First-principles data

DFT-r2SCAN gives Bi<sub>2</sub>O<sub>9</sub>S<sub>2</sub> in #2 a formation energy of -1.48 eV per atom. r2SCAN with HSE06 band edges predicts that the germanium vacancy (V<sub>Ge</sub>) in zinc-blende GeSi has a unpaired electrons (charge 0) of 0.00, a unpaired electrons (charge -1) of 1 and a unpaired electrons (charge -2) of 0.00. DFT-r2SCAN gives the (010) surface plane of LaAgW<sub>2</sub>O<sub>8</sub> (silver lanthanum tungstate) in #12 (terminated by La over 2 O and W) a calculated gap at face of 2.95 eV. r2SCAN+rVV10 gives the (100) Ca<sub>3</sub>MgNi<sub>2</sub> surface in #12 (terminated by Ca over Ca and Ca) a surface energy of 0.43 J/m². DFT-r2SCAN predicts that the (10-11) GeSSc<sub>2</sub> surface in #166 (terminated by a half-occupied layer of S over Sc) has an outer atoms move out from slab middle (S) of -0.08 Å. DFT-HSE06 predicts that a random mixed crystal of PdSe<sub>0.5</sub>S<sub>1.5</sub> in #61 has a least direct gap at the points calculated of 1.60 eV and a calculated gap bowing of -0.29 eV. r2SCAN on a learned potential's paths predicts that migration of the strontium vacancy in O<sub>15</sub>Sr<sub>5</sub>Ta<sub>4</sub> in #165 (ion charge: 2, path: the easiest that leads in all three directions) has a migration barrier in all three directions of 4.23 eV. DFT-HSE06 predicts that the (001) weberite-type Ag<sub>2</sub>AlF<sub>7</sub>Zn surface (terminated by 4 F over Ag<sub>2</sub>Al<sub>2</sub>, from the bulk band edges) has an ionization energy of 7.50 eV. DFT-r2SCAN predicts that the (110) double perovskite Ba<sub>2</sub>NbO<sub>6</sub>Tm surface (terminated by 2 O over Ba<sub>2</sub>TmNbO<sub>2</sub>, from the bulk band edges) (remark: 4f levels left out) has an ionization energy of 6.04 eV. r2SCAN+rVV10 gives the (10-2) F<sub>8</sub>Ge<sub>3</sub> surface in #14 (terminated by GeF over F, from the bulk band edges) an electron affinity of 2.63 eV. DFT-r2SCAN predicts that the (11-20) Al<sub>6</sub>CoSi<sub>2</sub> surface in #189 (terminated by Al over 2 Al and CoSi<sub>2</sub>) has a work function of 3.76 eV. DFT-r2SCAN predicts that the (11-20) O<sub>11</sub>SrTa<sub>4</sub> surface in #182 (terminated by 2 O over a half-occupied layer of O, 2 Ta, TaO<sub>2</sub> and 2 O, from the bulk band edges) has an electron affinity of 4.04 eV.